Computed values

formula; symmetry; system; theory; result
Hf2Ni3; I4/mmm; -; r2SCAN+rVV10; "shear elastic modulus 61 GPa; Young's modulus of elasticity 163 GPa"
InS; P6_3/mmc; -; derived from AMSET without the carriers' screening of phonons (r2SCAN's bands fitted to HSE06's, with spin-orbit coupling), and from the phonons' Boltzmann equation (r2SCAN+rVV10); maximum p-type thermoelectric figure of merit at 600 K (κL scaled from 300 K) 0.080
Ga6La2Sr; P6/mmm; -; DFT-r2SCAN; ρ(300 K) 87 μΩ cm
Ag2BeSnS4; I-4; temperature: 300, grain: 20; DFT-r2SCAN; phonon thermal conductivity along the c axis at 300 K from r2SCAN Boltzmann transport calculations 0.77 W/mK